At the PBEsol level, YPd<sub>3</sub>Ge (P4mm) (biaxial ε<sub>∥</sub> = +2%, (001) plane) shows a perpendicular strain ε<sub>⊥</sub> along the (001) normal of -2.157 %. At the r2SCAN level, TiPtSiGe (Pmc2<sub>1</sub>) (biaxial ε<sub>∥</sub> = +3%, (001) plane) shows a perpendicular strain ε<sub>⊥</sub> along the (001) normal of -3.223 %. According to r2SCAN, Sc<sub>4</sub>InN<sub>5</sub> (I4/m) (biaxial ε<sub>∥</sub> = +1%, (001) plane) has a perpendicular strain ε<sub>⊥</sub> along the (001) normal of -0.643 %. At the PBE level, CuO (P4<sub>2</sub>/mmc) (biaxial ε<sub>∥</sub> = +3%, (001) plane) shows a perpendicular strain ε<sub>⊥</sub> along the (001) normal of -2.083 %.